DFT results

When F replacing S in tungstenite (tungsten disulphide) (space group P6$_3$/mmc, no. 194) is calculated with DFT-HSE06 (remark: this method missed its lab check on levels), the luminescence band width at 300 K for capture of an electron by the defect with charge +1 is 0.40 eV.

When Bi replacing Ga in ZnInGaO$_4$ (indium gallium zinc oxide) (space group R3m, no. 160) is calculated with DD-RSH-CAM, the emission FWHM at 300 K for hole capture in charge state +1 is 0.71 eV.

We ran DFT-HSE06 on Zn replacing Ce in ceria (cerium(IV) oxide) (remark: a charge may not be stable) and found that its luminescence band width at 300 K for capture of an electron by the defect with charge +1 is 0.76 eV.

We ran DD-RSH-CAM on Au replacing Hf in ordered Hf$_{0.5}$Zr$_{0.5}$O$_2$ (space group Cmmm, no. 65) and found that its luminescence band width at 300 K for capture of an electron by the defect with charge -1 is 0.88 eV.

When Bi replacing Hf in HfSiO$_4$ (hafnium orthosilicate) (space group I4$_1$/amd, no. 141) is calculated with DD-RSH-CAM (remark: a charge may not be stable; this method missed its lab check on levels), the luminescence band width at 300 K for capture of an electron by the defect with charge 0 is 0.79 eV.

We ran DD-RSH-CAM on Au replacing Si in 3C-silicon carbide (space group F$\bar{4}$3m, no. 216) and found that its luminescence band width at 300 K for capture of an electron by the defect with charge +1 is 0.34 eV.

When Mg replacing Sc in ordered Sc$_{0.125}$Al$_{0.875}$N (space group Cm, no. 8) (an ordered alloy) is calculated with DFT-HSE06 (remark: not checked against measurements), the luminescence band width at 300 K for capture of an electron by the defect with charge 0 is 0.58 eV.

When a substitutional La atom in diamond (carbon) is calculated with DD-RSH-CAM (remark: not converged with the cell's size; this method missed its lab check on levels), the emission FWHM at 300 K for hole capture in charge state -1 is 0.39 eV.